[r²SCAN] α-In₂Se₃-type monolayer of AlInS₂Se with S-Al-Se-In-S stacking from the bottom, the polar form is the one with its fourfold metal below, in the reversed form with its fourfold metal above, on the polar form's lattice (remark: not checked against measurements): valence band maximum relative to the vacuum above = -5.701 eV, conduction band minimum relative to the vacuum above = -3.892 eV
[HSE06 on r2SCAN+rVV10 geometries] 6-layer WSe₂ stacked AbA BcB AbA BcB CaC AbA from bottom to top, sites lettered from the bottom, anions in capitals (remark: not checked against measurements): valence band maximum relative to the vacuum above (at Γ) = -5.309 eV, share of the valence band maximum on layer 1 from the bottom = 1 %, share of the valence band maximum on layer 2 from the bottom = 5 %, share of the valence band maximum on layer 3 from the bottom = 14 %, share of the valence band maximum on layer 4 from the bottom = 30 %, share of the valence band maximum on layer 5 from the bottom = 37 %
[LDA] 2L CaI₂ with antiparallel AbC-AcB stacking order, sites lettered from the bottom, anions in capitals (remark: not checked against measurements): valence band maximum relative to the vacuum above = -6.694 eV, conduction band minimum relative to the vacuum above = -3.281 eV
[HSE06 on r2SCAN+rVV10 geometries] a bilayer of H-MoSeTe (Se-Mo-Te from the bottom) on H-MoSeTe (Te-Mo-Se from the bottom) in AbA CbC stacking, sites lettered from the bottom, anions in capitals (remark: not checked against measurements): valence band maximum relative to the vacuum above (at Γ) = -4.514 eV, share of the valence band maximum on layer 1 from the bottom = 50 %, share of the valence band maximum on layer 2 from the bottom = 50 %, conduction band minimum relative to the vacuum above (at K) = -3.374 eV, share of the conduction band minimum on layer 1 from the bottom = 50 %, share of the conduction band minimum on layer 2 from the bottom = 50 %
[rev-vdW-DF2 with spin-orbit coupling] WSSe/WSSe bilayer (AbA BcB, bottom layer S-W-Se, top layer Se-W-S, both read upward), under a vertical pressure of 2 GPa, sites lettered from the bottom, anions in capitals (remark: not checked against measurements): valence band maximum relative to the vacuum above (at Γ) = -5.788 eV, share of the valence band maximum on layer 1 from the bottom = 44 %, share of the valence band maximum on layer 2 from the bottom = 56 %, conduction band minimum relative to the vacuum above (at 0.55 of the way from Γ to K) = -4.580 eV, share of the conduction band minimum on layer 1 from the bottom = 62 %, share of the conduction band minimum on layer 2 from the bottom = 38 %
[HSE06 on r2SCAN+rVV10 geometries] monolayer SnSe2 on a polar monolayer of α-In2Se3-type Al2Se3, 1×1 on 1×1 cells, the polar layer strained to fit, the polar layer's dipole away from SnSe2, which lies on its sixfold side (remark: not checked against measurements): valence band maximum relative to the vacuum above (at 0.25 of the way from Γ to M) = -6.546 eV, share of the valence band maximum on layer 1 from the bottom = 0.00 %, share of the valence band maximum on layer 2 from the bottom = 100 %, conduction band minimum relative to the vacuum above (at M) = -5.062 eV, share of the conduction band minimum on layer 1 from the bottom = 6 %, share of the conduction band minimum on layer 2 from the bottom = 94 %
[rev-vdW-DF2] parallel GaSe-type AlS/HfS₂ heterobilayer (AlS on top) in AbC/BccB stacking, sites lettered from the bottom, anions in capitals, strained to a common lattice (remark: not checked against measurements): valence band maximum relative to the vacuum above = -6.309 eV, conduction band minimum relative to the vacuum above = -5.352 eV
[rev-vdW-DF2] bilayer of GaSe-type Ga2SSe (S-Ga-Ga-Se from the bottom) on GaS in AbbA BaaB stacking, sites lettered from the bottom, anions in capitals, strained to a common lattice (remark: not checked against measurements): valence band maximum relative to the vacuum above = -5.854 eV, conduction band minimum relative to the vacuum above = -3.994 eV
[r²SCAN] α-In₂Se₃-type monolayer of AlInSeTe₂ with Te-Al-Se-In-Te stacking from the bottom, relaxed from a polar start, fourfold metal below and sixfold above (remark: not checked against measurements): valence band maximum relative to the vacuum above = -5.661 eV, conduction band minimum relative to the vacuum above = -4.560 eV
[LDA] bilayer of GaSe-type GaInSe2 (Se-Ga-In-Se from the bottom) on GaSe-type GaInSe2 (Se-In-Ga-Se from the bottom) in AbbA BaaB stacking, sites lettered from the bottom, anions in capitals (remark: not checked against measurements): valence band maximum relative to the vacuum above = -5.883 eV, conduction band minimum relative to the vacuum above = -4.740 eV
[optB86b-vdW] bilayer of GaSe-type GaInS2 (S-Ga-In-S from the bottom) on GaSe-type GaInS2 (S-In-Ga-S from the bottom) in AbbA BccB stacking, sites lettered from the bottom, anions in capitals (remark: not checked against measurements): valence band maximum relative to the vacuum above = -6.430 eV, conduction band minimum relative to the vacuum above = -4.918 eV
[HSE06 on r2SCAN+rVV10 geometries] bilayer of GaSe-type In2SeTe (Se-In-In-Te from the bottom) in AbbA CbbC stacking, sites lettered from the bottom, anions in capitals (remark: not checked against measurements): valence band maximum relative to the vacuum above (at 0.15 of the way from Γ to K) = -5.524 eV, share of the valence band maximum on layer 1 from the bottom = 61 %, share of the valence band maximum on layer 2 from the bottom = 39 %, conduction band minimum relative to the vacuum above (at Γ) = -4.025 eV, share of the conduction band minimum on layer 1 from the bottom = 34 %, share of the conduction band minimum on layer 2 from the bottom = 66 %